DFT results

Within HSE06, a bismuth-on-selenium substitution (next to 1 Ag and 3 Cr) in Cr4AgZnSe8 (chromium silver zinc selenide) (space group #119) (1 in 16) is found to have an electronic density of states near the Fermi level (within about 0.4 eV) of 0.098 states/eV per atom, a spin polarization around the Fermi energy of 55.71 %, a total spin magnetic moment of the cell of 25 μB and a maximum local spin moment of 3.300 μB. Within HSE06, a neutral Au-on-Sn antisite in AgAu3Sn (space group C2/c) (30-atom cell) is found to have an electronic density of states near the Fermi level (within about 0.4 eV) of 0.245 states/eV per atom. Pd substituting for Ni (next to 2 Au and 10 Ni) in Ni8Au (space group I4/mmm) (12.5% Pd) was studied in r²SCAN, where its electronic density of states near the Fermi level (within about 0.4 eV) equals 1.114 states/eV per atom, its spin polarization around the Fermi energy equals -74.06 %, its total spin magnetic moment of the cell equals 5.689 μB and its maximum local spin moment equals 0.854 μB. A zinc-on-aluminum substitution in intermetallic FePdAl2 (space group #123) (1 in 16) was studied in AM05 (remark: doubtful: the average over energy may be far from the value at the Fermi level itself, and can even change the other way), where its electronic density of states near the Fermi level (within about 0.4 eV) equals 0.484 states/eV per atom. Within PBEsol, intermetallic CoCu8 (space group #71) is found to have an electronic density of states near the Fermi level (within about 0.4 eV) of 0.673 states/eV per atom, a spin polarization around the Fermi energy of -47.99 % and a maximum local spin moment of 1.075 μB. ScAlGeSe (space group #119) was studied in PBEsol, where its electronic density of states near the Fermi level (within about 0.4 eV) equals 0.372 states/eV per atom, its alloy formation enthalpy from the P4/mmm parent compounds Sc2GeSe and Al2GeSe equals 95.92 meV/atom and its maximum phonon frequency at Γ (simulation cell) equals 276.0 cm⁻¹. Within WC, niobium monoboride (NbB) (space group #225) is found to have an electronic density of states near the Fermi level (within about 0.4 eV) of 0.228 states/eV per atom. A neutral antimony-on-rhodium antisite in VRhSb (vanadium rhodium antimonide) (space group #216) (24-atom cell) was studied in optPBE-vdW, where its electronic density of states near the Fermi level (within about 0.4 eV) equals 0.998 states/eV per atom, its spin polarization around the Fermi energy equals 67.09 %, its total spin magnetic moment of the cell equals 12.82 μB and its maximum local spin moment equals 1.695 μB. Within PBEsol, intermetallic Au12Zn3Cu (space group #229) is found to have an electronic density of states near the Fermi level (within about 0.4 eV) of 0.331 states/eV per atom and an alloy formation enthalpy from the Pm-3m parent compounds Au3Cu and Au3Zn of -0.197 meV/atom. An arsenic-on-sulfur substitution (next to 2 Mo and 1 V) in ZrMo2VS8 (zirconium molybdenum vanadium sulfide) (space group #25) (1 in 16) was studied in r2SCAN+D3(BJ), where its electronic density of states near the Fermi level (within about 0.4 eV) equals 0.549 states/eV per atom. A neutral Zr vacancy in HfZrSe3Te (space group P-3m1) (36-atom cell) was studied in OFR2, where its electronic density of states near the Fermi level (within about 0.4 eV) equals 0.149 states/eV per atom. A silver-on-molybdenum substitution in Nb2TiMoC4 (niobium titanium molybdenum carbide) (space group #119) (1 in 4) was studied in r2SCAN+rVV10, where its electronic density of states near the Fermi level (within about 0.4 eV) equals 0.397 states/eV per atom. Within HSEsol, an arsenic-on-silicon substitution (site 1 of 3) in Ti4Si3Ge (space group #10) (8.33% As) is found to have an electronic density of states near the Fermi level (within about 0.4 eV) of 0.375 states/eV per atom. Within HSE06, a tellurium-on-cobalt substitution in PdCoO2 delafossite (1 in 7) is found to have an electronic density of states near the Fermi level (within about 0.4 eV) of 0.160 states/eV per atom. Within HISS, Zr8Ga4B3C (space group R-3m) is found to have an electronic density of states near the Fermi level (within about 0.4 eV) of 0.387 states/eV per atom. An aluminum-on-nickel substitution in L12 Ni3Fe (1 in 24) was studied in BEEF-vdW, where its electronic density of states near the Fermi level (within about 0.4 eV) equals 0.920 states/eV per atom, its spin polarization around the Fermi energy equals -64.22 % and its maximum local spin moment equals 2.896 μB. Within HSEsol, a neutral aluminum-on-zirconium antisite in intermetallic Zr2FeAl3 (space group #166) (24-atom cell) is found to have an electronic density of states near the Fermi level (within about 0.4 eV) of 0.408 states/eV per atom, a spin polarization around the Fermi energy of 12.98 %, a total spin magnetic moment of the cell of 9.254 μB and a maximum local spin moment of 2.927 μB. A neutral Ni vacancy in Rh3Ni (space group I4/mmm) (32-atom cell) was studied in HISS, where its electronic density of states near the Fermi level (within about 0.4 eV) equals 0.517 states/eV per atom, its spin polarization around the Fermi energy equals -5.75 %, its total spin magnetic moment of the cell equals 16.68 μB and its maximum local spin moment equals 1.516 μB. Within HSE06, Nb5SnGe2 (niobium tin germanide) (space group #69) is found to have an electronic density of states near the Fermi level (within about 0.4 eV) of 0.343 states/eV per atom. Within LDA, a nickel-on-rhodium substitution (site 1 of 2) in intermetallic Rh2CoAl4 (space group #123) (1 in 8) is found to have an electronic density of states near the Fermi level (within about 0.4 eV) of 0.472 states/eV per atom, a total spin magnetic moment of the cell of 0.000 μB and a maximum local spin moment of 0.000 μB. Within r2SCAN+rVV10, the neutral tin self-interstitial in TiSnPt2Se8 (titanium tin platinum selenide) (space group #12) (24-atom cell) is found to have an electronic density of states near the Fermi level (within about 0.4 eV) of 0.274 states/eV per atom. Within HSE06, a neutral tin vacancy in SnPtGe (tin platinum germanide) (space group #216) (24-atom cell) is found to have an electronic density of states near the Fermi level (within about 0.4 eV) of 0.293 states/eV per atom. Within rev-vdW-DF2, LaIn2Sn (space group P4/mmm) is found to have an electronic density of states near the Fermi level (within about 0.4 eV) of 0.531 states/eV per atom. A neutral sulfur vacancy (site 3 of 5) in Ti2Pt3S5Se5 (space group #156) (45-atom cell) was studied in HSE06+D3(BJ) (remark: doubtful: the average over energy may be far from the value at the Fermi level itself, and can even change the other way), where its electronic density of states near the Fermi level (within about 0.4 eV) equals 0.196 states/eV per atom. S substituting for P in YPt3P (space group Pm) (1 in 6) was studied in r2SCAN+rVV10+SOC, where its electronic density of states near the Fermi level (within about 0.4 eV) equals 0.453 states/eV per atom. A neutral titanium vacancy (site 4 of 4) in intermetallic Ti4TaRu3Al2 (space group #99) (40-atom cell) was studied in r2SCAN+rVV10, where its electronic density of states near the Fermi level (within about 0.4 eV) equals 0.749 states/eV per atom. Within SOGGA, Fe5Sb4 (iron antimonide) (space group #87) is found to have an electronic density of states near the Fermi level (within about 0.4 eV) of 0.921 states/eV per atom, a spin polarization around the Fermi energy of -33.61 % and a maximum local spin moment of 2.107 μB. A lutetium-on-molybdenum substitution in alpha-molybdenum diboride (12.5% Lu) was studied in PBEsol, where its electronic density of states near the Fermi level (within about 0.4 eV) equals 0.429 states/eV per atom. Within r²SCAN, a neutral lanthanum vacancy (site 2 of 5) in intermetallic La14YAl (space group #123) (32-atom cell) is found to have an electronic density of states near the Fermi level (within about 0.4 eV) of 1.484 states/eV per atom. AgHgF6 (silver mercury fluoride) (space group #2) was studied in HISS, where its electronic density of states near the Fermi level (within about 0.4 eV) equals 0.111 states/eV per atom. Y2Ru4BCP2 (space group #12) was studied in r²SCAN, where its electronic density of states near the Fermi level (within about 0.4 eV) equals 0.420 states/eV per atom and its alloy formation enthalpy from the Cmcm parent compounds YRu2CP and YRu2BP equals -1.463 meV/atom. A neutral In-on-Al antisite (site 2 of 3) in Sr2Zn3InAl4 (space group P-4m2) (30-atom cell) was studied in BEEF-vdW, where its electronic density of states near the Fermi level (within about 0.4 eV) equals 0.328 states/eV per atom.